Computed values

We ran G0W0 from r2SCAN on ordered Cd₀.₇₅Zn₀.₂₅Se (space group P4̄3m, No. 215) and found that its calculated excess of the least direct gap over the band gap by G0W0, before the exciton is 0.00 eV. When ScInS₃ (space group Cmc2₁, No. 36) is calculated with G0W0 from r2SCAN, the calculated excess of the least direct gap over the band gap by G0W0, before the exciton is 0.10 eV. We ran G0W0 from r2SCAN on HfSnO₄ (space group Cmmm, No. 65) and found that its calculated excess of the least direct gap over the band gap by G0W0, before the exciton is 0.00 eV. We ran G0W0 from r2SCAN on Ca2CeO4 (space group Pbam) and found that its calculated excess of the least direct gap over the band gap by G0W0, before the exciton is 0.13 eV.